According to r²SCAN+rVV10, B3-type Al0.67Sc0.33N with cation-site occupancies of 4.17% Ca and 4.17% Hf (stress-free, Al28Sc16Hf2Ca2N48 SQS supercell, one configuration) has an effective coordination number of Hf of 4.0, a mean interatomic distance from Hf to its bonded neighbors of 2.045 Å, an effective coordination number of N of 3.7 and a mean interatomic distance from N to its bonded neighbors of 1.968 Å. At the r²SCAN on HSE06 geometries level, magnesium replacing aluminum next to magnesium replacing aluminum in theta-Al2O3 (charge 0, spin 1, on the Al site with 6 O at a mean 1.93 Å and the Al site with 6 O at a mean 1.93 Å, about Ci symmetry, nucleus: O with 2 Al at 1.75 to 1.92 Å and 2 Mg at 2.01 to 2.06 Å, 2.83 Å from the atom with the most spin, mean of 2 alike) shows a ¹⁷O quadrupole coupling constant of -1.83 MHz and a spin density integrated over the atom's Voronoi cell of 0.045 electrons. At the binary-encounter-Bethe (BEB) theory on G0W0 levels//ωB97X-D3(BJ) level, gaseous InH(NH2)2 (name: diamidohydridoindium) (remark: this method missed its lab check) shows a maximum total EI cross section of 10.7 Å². At the ωB97X-D3(BJ) level, the gas-phase formation of WO(SiCl3)F3 and SiCl3F from WOF4 and Si2Cl6 by silylation shows a ΔS‡(298 K, 1 bar) relative to separated reactants on the singlet surface of -191.5 J/(mol K) and a ZPE correction to the singlet barrier height measured from the isolated reactants of 3.4 kJ mol⁻¹. According to HSE06, a Si vacancy near the SiO2/4H-SiC(1-100) interface (2.1 Å inside the 4H-SiC as measured from interface 2, site with 4 bonds to C) (remark: one site in one model; the defect moves or rebonds away from this site; includes a wider rearrangement of the stack; this method missed its lab check) has an E(+1/0) − EV, with EV of amorphous SiO2 of 4.98 eV, an EC − Et (+1/0, a-SiO2) of 2.49 eV, an E(0/-2) − EV in terms of the 4H-SiC valence band edge of 2.98 eV, a 0/-2 charge-transition level with respect to the 4H-SiC CBM, positive below it of 0.15 eV, an E(0/-2) − EV, with EV of amorphous SiO2 of 5.48 eV and an EC − Et (0/-2, a-SiO2) of 1.99 eV. At the r²SCAN+rVV10 level, Re cluster with 2 atoms on Pt(111) (most stable isomer lying flat on the surface) (remark: the program warned about an electronic state) shows a minimum intra-cluster Re-Re bond length of 2.25 Å, a d_min(Pt_surf) of 2.42 Å, an overall charge state of the cluster from Bader charge analysis of 1.00 e, a μ_spin(cluster), Hirshfeld of 0.0 μB and a cluster–support adhesion energy, E_adh (gas-phase cluster fixed in the adsorbed geometry as reference, positive for binding) of 8.70 eV. At the ωB97X-D3(BJ) level, the reactant complex of the gas-phase ligand exchange Sc(N(CH3)2)3 + SiH2Cl2 → Sc(N(CH3)2)2Cl + SiH2ClN(CH3)2 (multiplicity: singlet) shows an entropy relative to the separated reactants at 298 K and 1 bar of -187.9 J/(mol K), a r(Sc–Si) for the extra bond linking the two reactants of 2.96 Å, a bond order (Mayer) of the additional Sc···Si bonding interaction between the reactants of 0.20, a r(Sc–H) for the extra bond linking the two reactants of 1.99 Å, a bond order (Mayer) of the additional Sc···H bonding interaction between the reactants of 0.42 and a Hirshfeld partial charge summed over the first reactant's atoms of 0.24 e. According to transition-state theory on rev-vdW-DF2//r²SCAN+rVV10, the etch step (*Ge)Ge(OH)3 + H2O(g) + NH3(g) → *GeH + Ge(OH)4(g) + NH3(g) (H2O breaking the last Ge-Ge back bond, with NH3 as the proton's relay; once the site has reacted with 2 H2O) on Ge(110) surface with each topmost Ge atom bonded to one H atom (1.36 nm² supercell) (remark: r2SCAN+rVV10 missed its lab check on barriers) has a decadic logarithm of the barrier-crossing rate constant in s⁻¹ from the adsorbed state at 25 °C of -2.4, a decadic logarithm of the barrier-crossing rate constant in s⁻¹ from the adsorbed state at 250 °C of 3.8 and a decadic logarithm of the barrier-crossing rate constant in s⁻¹ from the adsorbed state at 600 °C of 7.2. According to LAK on r²SCAN geometries, an O atom (bonded to 1 Ga and 2 Zn at 1.87 to 1.96 Å) in gallium zinc oxide (amorphous, 2 Ga per 1 Zn) (non-defective cell, melt-quench realization 5) (remark: such values missed their lab check; a learned potential made the glass; the sign means little, as η is near 1) has an oxygen-17 quadrupolar coupling C_Q of -3.86 MHz. At the DD-r²SCAN level, As on N's site next to Ca on Ga's site in wurtzite GaN (P63mc) (in its lowest form at each charge) (remark: not checked against measurements) shows a minimum principal component of the elastic dipole tensor for q = 0 (positive = expansive) of 21.6 eV, an intermediate principal elastic dipole component, charge 0 (sign convention: positive = expansive) of 41.0 eV and a P1 in the 0 charge state (elastic dipole principal values ordered P1 ≥ P2 ≥ P3, positive for dilatation of the crystal) of 41.0 eV. At the transition-state theory on HSE06-D3(BJ)//r²SCAN+rVV10 with a CCSD(T) cluster correction level, the etch step (*N)2(*NH)SiH + HF(g) → (*N)(*NH)SiHF + *NH (HF breaking the Si-N back bond (to *N)) on β-Si3N4(0001) surface with 6.0 Si-H and 6.0 NH groups per nm² (1.50 nm² supercell) (remark: r2SCAN+rVV10 missed its lab check on barriers) shows a log10 of the reaction rate per free site in s⁻¹ from the gas phase at 1 Torr and 25 °C of -9.7, a log10 of the reaction rate per free site in s⁻¹ from the gas phase at 1 Torr and 250 °C of -4.7, a log10 of the reaction rate per free site in s⁻¹ from the gas phase at 1 Torr and 600 °C of -2.0, a decadic logarithm of the barrier-crossing rate constant in s⁻¹ from the adsorbed state at 25 °C of -6.2, a decadic logarithm of the barrier-crossing rate constant in s⁻¹ from the adsorbed state at 250 °C of 1.6 and a decadic logarithm of the barrier-crossing rate constant in s⁻¹ from the adsorbed state at 600 °C of 5.6. According to harmonic transition-state theory on rev-vdW-DF2, Ru(CH3CH(CH2)CH3)Cl(CO)3* + H* → RuCl(CO)3* + CH3CH(CH3)CH3* on the Al/Ru-terminated RuAl(110) surface (remark: this method missed its lab check on barriers; a ligand is bound by another atom than usual; a much lower path may exist) has a log10 of the forward rate constant in s⁻¹ at 200 °C, per site at unit coverages of -3.2, a log10 of the forward rate constant in s⁻¹ at 300 °C, per site at unit coverages of -0.1 and a log10 of the forward rate constant in s⁻¹ at 400 °C, per site at unit coverages of 2.0. According to RPBE//rev-vdW-DF2, the reaction Cu(P(CH3)3)(Cp)* → Cu(Cp)* + P(CH3)3* on Al-terminated θ-CuAl2(001) precovered with 6.0 C2H5 per nm² (1.83 nm² surface supercell) (remark: the surface itself rearranges; the layer rearranges into a higher form than its reference, and a lower one may exist; the search may have missed a lower arrangement of the layer; getting through the layer probably has a higher barrier; it binds differently on the clean surface) has a change in apparent activation energy relative to the clean surface, both measured from the gas phase of 3.67 eV. According to harmonic transition-state theory on rev-vdW-DF2, the reaction SiCl3N(CH3)2* → SiCl2N(CH3)2* + Cl* on Ni/Si-terminated NiSi(010) (axes b < a < c) (remark: this method missed its lab check on barriers) has a log10 of the forward rate coefficient in s⁻¹ at 200 °C of 9.5, a log10 of the forward rate coefficient in s⁻¹ at 300 °C of 9.8, a log10 of the forward rate coefficient in s⁻¹ at 400 °C of 10.0, a log10(k_rev/s⁻¹) at 300 °C, per site at unit coverages of -1.5 and a log10 γ at 300 °C, γ = reaction probability per gas-surface collision of -2.2. At the harmonic transition-state theory on r²SCAN+rVV10//rev-vdW-DF2 level, the reaction Si3H8* → SiH3SiH2* + SiH3* on Si-terminated IrSi(011) (axes b < a < c) precovered with 5.1 F per nm² (1.57 nm² cell) (remark: the same calculation in rev-vdW-DF2 missed its lab check on clean surfaces' barriers; an adsorbed state may be short-lived; it may split as it lands; the surface itself rearranges; only an estimate, as no saddle converged; further bonds break past the saddle) shows a log10 of the forward rate coefficient in s⁻¹ at 200 °C of 10.4, a log10 of the forward rate coefficient in s⁻¹ at 300 °C of 10.6 and a log10 of the forward rate coefficient in s⁻¹ at 400 °C of 10.7. According to B3LYP-D4/C-PCM, the Sn(OH)2F-OSn(OH)3 cluster model of SnO2 at the first transition state of tin–oxygen bond scission by HF2⁻ in water (3 further explicit waters, etchant at 1 mol/L, a path on which the metal first binds the new group; at this point: Sn-F forms and H transfer) has a d(Sn–O) for the bond to the leaving group of 2.123 Å, a modulus of the imaginary frequency ωi of 57 cm^-1, a r(Sn–F, forming) of 3.156 Å and an angle between the incoming and leaving groups at the reaction center of 91 °. At the LC-ωPBE-D3(BJ)/SMD//B3LYP-D4 with no outer waters and a literature proton hydration energy level, the reduction [Cu(NH3)2(H2O)4]³⁺ + e⁻ = [Cu(NH3)2(H2O)4]²⁺ in aqueous solution (remark: the same calculation in ωB97M-V/SMD missed its lab check; the method's mean absolute error on like measurements is 0.44 V) shows a standard electrode potential relative to the standard hydrogen electrode (SHE) of 3.11 V. At the r2SCAN level, an O atom (of a hydroxyl; neighbours Ga at 1.86 Å (which has 4 O), Zn at 2.07 Å (5 O); H at 0.969 Å; 0.97 Å from the defect) at interstitial H (charge -1; as a hydroxyl; nearest metals Ga at 2.3 Å, Zn at 2.5 Å, Zn at 3.0 Å, In at 3.2 Å and Zn at 3.4 Å) in amorphous In-Ga-Zn oxide (In:Ga:Zn = 1:3:2) (remark: not checked against measurements; a learned potential made the glass; metals trap two of the electrons, and in HSE06 such forms are almost never as stable as charge +1; without the cell's charged background, about 0.2 eV higher per unit of positive charge; with the core hole its sign may differ) shows an initial-state chemical shift of the O 1s binding energy from its mean in the defect-free film of 1.07 eV and an initial-state oxygen 1s core-electron binding energy minus that of the same atom without the defect of 1.05 eV. At the PBEsol level, the band of the antisymmetric deformation of CH3 bonded to C (2 modes per cell) at the reacting site after the step Si-H* + Ru(EtCp)(dmpd) → Si-Ru(EtCp)* + Hdmpd (dmpd = 2,4-dimethylpentadienyl) on H/Si(100)-(2×1) at 1 ML coverage (one H on each dimerized Si) (1.2 nm² supercell) (remark: the product may have lower forms) shows an ω_harm (intensity-weighted mean) of 1412 cm^-1. At the r²SCAN+rVV10 level, a gain peak (mostly the C-O stretch of CO bonded to Mo; the lower in wavenumber of 2 such) in the infrared difference spectrum (after less before, reacting groups only, field normal to the surface, 20 cm-1 line width) of the step Mo(CO)6 → Mo(CO)5* + CO* on bare Al(111) (1.1 nm² cell) (remark: not checked against measurements; the product may have lower forms) shows a per-cell gain in infrared absorption intensity, given as that of one equally tall line of 57 km/mol. According to HSE06, a vacancy of Ge next to a vacancy of Si in zinc-blende SiGe (F-43m) (an ordered alloy, charge +1, spin 1/2, about Cs symmetry, nucleus: Si with 4 Ge at 2.40 Å, 11.8 Å from the atom with the most spin) has a spin density integrated over the atom's Voronoi cell of 0.007 electrons, a spin-up minus spin-down s occupation in the atom's PAW sphere of 0.001 electrons and a PAW-sphere p spin population of the atom of 0.002 electrons. According to PBEsol on r²SCAN geometries, Rh on Au's site in Au (Fm-3m) (remark: not checked against measurements) has a dissolution energy of Rh, referenced to bulk Rh of 0.37 eV. At the transition-state theory on HSE06-D3(BJ)//r²SCAN+rVV10 with a CCSD(T) cluster correction level, the etch step (*C)2(*CH)CH + HF(g) + HF(g) → (*C)2(*CH)CF + HF(g) + H2(g) (HF replacing H, with a second HF as the proton's relay) on diamond(100)-(2×1), with one H on each dimer atom (1.01 nm² cell) (remark: r2SCAN+rVV10 missed its lab check on barriers; the saddle may be that of another motion) shows a decadic logarithm of the barrier-crossing rate constant in s⁻¹ from the adsorbed state at 25 °C of -44.7, a decadic logarithm of the barrier-crossing rate constant in s⁻¹ from the adsorbed state at 250 °C of -19.9 and a decadic logarithm of the barrier-crossing rate constant in s⁻¹ from the adsorbed state at 600 °C of -6.7. According to PBE0-D3(BJ)/SMD//B3LYP-D4, the aqueous cleavage of the Mo-O bond of MoO2(OH)-OMoO2OH (a cluster model of MoO3) by water (2 further explicit waters, in pure water, hydrolysis) (remark: this method missed its lab check; includes the metal's uptake of water; the metal may hold too few waters; forms with a further bridge, which can be much lower, were left out) has a ΔG of the reactant complex vs. separated reactants (25 °C) of 2.8 kJ mol⁻¹, a relative Gibbs free energy of the Mo–O cleavage TS at 25 °C (separated reactants = 0) of 39.5 kJ mol⁻¹ and a G(product complex) − G(separated reactants) at 25 °C of 3.5 kJ mol⁻¹. According to r²SCAN+rVV10 on rev-vdW-DF2 geometries, an ordered monolayer of the phosphonic acid C6H7O3P (R-PO(OH)2 → RPO3* + H2, R = phenyl) on clean Ir(111) (surface density 5.24 molecules per nm², 2 in each cell) (remark: not checked against measurements; a thicker slab probably binds a little more strongly) has a grafting energy per molecule from the vapour onto the ungrafted surface (favourable when negative) of -1.62 eV. According to r²SCAN+rVV10, a parallel-plate capacitor of wurtzite-type AlN(0001) with both Pt(111) plates grounded (8 cation planes thick, fcc Pt strained to fit the film, abrupt single-domain model, with 1/3 N removed and 1/3 O added for each outermost cation at its top interface, polarized away from the top interface) (remark: not checked against measurements; an electrode reconstructed; an electrode reconstructed in the reference capacitor; includes any change in the interface's reconstruction) has an uncorrected N-exchange energy of the interface with respect to the stoichiometric interface, N2 and O2 at 0 K of -3.64 eV per N replaced. According to transition-state theory on r²SCAN+rVV10, the reaction Si2H6(g) → SiH3* + SiH3* (dissociative adsorption) at the two atoms of one dimer (bare Ge and bare Ge) on otherwise H-covered Ge0.875Sn0.125(001)-2×1, strained to the lattice of Ge (−1.9%) (2.56 nm² cell) (remark: this method missed its lab check on barriers; one random arrangement of the alloy) has a log10 of the reaction rate per free site in s⁻¹ from the gas at 1 Torr and 300 °C of 1.1, a log10 of the reaction rate per free site in s⁻¹ from the gas at 1 Torr and 400 °C of 1.2, a log10 of the reaction rate per free site in s⁻¹ from the gas at 1 Torr and 500 °C of 1.2, a log k (base 10, s⁻¹) referenced to the adsorbed state, T = 300 °C of 8.1, a log k (base 10, s⁻¹) referenced to the adsorbed state, T = 400 °C of 8.6 and a log k (base 10, s⁻¹) referenced to the adsorbed state, T = 500 °C of 9.0. According to HSE06 on r²SCAN geometries, an O atom (bonded to 3 In; 2.83 Å from the defect) at interstitial H (charge -1; as H on metal; nearest metals Zn at 1.9 Å, In at 2.0 Å, Zn at 2.1 Å, Zn at 2.8 Å and In at 3.3 Å) in indium zinc oxide (amorphous, 2 In per 1 Zn) (remark: such values missed their lab check; a learned potential made the glass; usually not the lowest form at this charge) has an oxygen-17 quadrupolar coupling C_Q of 3.84 MHz. At the binary-encounter-Bethe (BEB) theory on G0W0 levels//ωB97X-D3(BJ) level, gaseous GaF2 (name: gallium difluoride) (remark: not checked against measurements) shows an electron-impact total ionization cross section (TICS) at 12 eV of 0.0763 Å², an electron-impact total ionization cross section (TICS) at 15 eV of 0.257 Å², an electron-impact total ionization cross section (TICS) at 20 eV of 1.21 Å², an electron-impact total ionization cross section (TICS) at 30 eV of 2.73 Å², an electron-impact total ionization cross section (TICS) at 50 eV of 4.41 Å² and an electron-impact total ionization cross section (TICS) at 70 eV of 5.11 Å². At the HSE06 level, scandium replacing hafnium next to carbon replacing oxygen in polar orthorhombic HfO2 (Pca2_1) (charge 0, spin 1/2, on the O site with 3 Hf at a mean 2.10 Å, about C1 symmetry, nucleus: O with 1 C at 1.42 Å, 1 Sc at 2.06 Å and 1 Hf at 2.14 Å, 1.42 Å from the atom with the most spin) (remark: this charge is never the stable one; the electron may be partly the host's own) shows a PAW-sphere p spin population of the atom of 0.083 electrons. According to r²SCAN ΔSCF on r²SCAN+rVV10 geometries, a Cl atom (in ClMoO2; bonded to Mo) of reacted MoO2Cl2 (split into ClMoO2 (on W) and Cl (on W)) on W(110) with one threefold-site O atom per two top-layer W atoms (2×1 periodicity) (surface concentration Γ = 0.88 nm⁻²) (remark: its lab check passed, but had no case like this; other products may be lower) has a Cl 2p3/2 BE (vs. EF, one-point calibration to experiment) of 198.38 eV. At the PBEsol on rescaled r²SCAN geometries level, a free-standing 0.87 nm diameter [100] nanowire of Ru2Si (Pnma) (24 atoms per repeat, as Ru16Si8) (remark: this method missed its lab check on elements' work functions; partly reconstructed from the ideal cut) shows a workfunction ϕ of 4.67 eV.